Calculated properties

Task: estimate the DFT-PBEsol result for tetragonal PbBeGeO4 (No. 82).
Answer: volumetric mass density 6.22 g/cm^3

Q: What does r2SCAN+rVV10 give for vacancy-ordered double perovskite thallium zirconium chloride (No. 225)?
A: The volumetric mass density is 4.85 g/cm^3, the E_hull (compound itself excluded from the hull) is -81 meV atom⁻¹ and the E_coh is 3.88 eV per atom.
Experiment gives Tl2ZrCl6 (Fm-3m) a density of 4.65 g/cm³.

Task: estimate the DFT-r2SCAN result for hexagonal titanium tin carbide (No. 187).
Answer: volumetric mass density 6.31 g/cm^3, E_hull (compound itself excluded from the hull) 28 meV atom⁻¹, E_coh 5.83 eV per atom and N(EF) 0.42 per eV per atom
Measurements on Ti2SnC (P63/mmc) find a density of 6.4 g/cm³ (theoretical density from lattice parameters).

Task: estimate the DFT-r2SCAN result for tetragonal titanium iron silicide TiFe6Si (No. 123).
Answer: volumetric mass density 7.17 g/cm^3, E_coh 4.84 eV per atom and N(EF) 0.565 per eV per atom